Simulation summary

| Crystal | System | Functional | Remark | Result |
|---|---|---|---|---|
| the gas-phase reaction NbCl4(OH) → NbCl4 + OH | - | a collision-limit estimate on r²SCAN-D4//PBE0-D3(BJ) | not checked against measurements | common logarithm of an upper bound on the high-pressure-limit rate constant in s⁻¹ at 200 °C -21.3; common logarithm of an upper bound on the high-pressure-limit rate constant in s⁻¹ at 300 °C -14.6; common logarithm of an upper bound on the high-pressure-limit rate constant in s⁻¹ at 400 °C -9.8 |
| dissociation of an isolated C$_{2}$F$_{5}$CH$_{2}$OH molecule into CF$_{3}$CF$_{2}$CH$_{2}$O and H⁻ upon capture of a free electron | parent molecule: 2,2,3,3,3-pentafluoro-1-propanol | ωB97M-V//ωB97X-D3(BJ) | not checked against measurements | thermochemical threshold at 0 K 3.71 eV |